DFT results

1. Mn2As in P4/nmm: DFT (r2SCAN) shear modulus 32 GPa, Young's modulus 83 GPa